{"compound": "CsGaSe2", "space_group": "C2", "system": "I substituting for Se (6-fold site), 1 in 16", "method": "DD-r²SCANH", "calculated energy gap between occupied and unoccupied states [eV]": 2.343, "total spin magnetic moment of the cell [μB]": 1, "largest single-site spin moment (m_max) [μB]": 0.283}
{"compound": "Sn4Co", "space_group": "#68", "system": "(0 1 0) slab, t_film = 17.2 Å", "method": "vdW-DF3-opt1", "remark": "doubtful", "N(E) within ~0.2 eV of EF [states/eV per atom]": 0.392}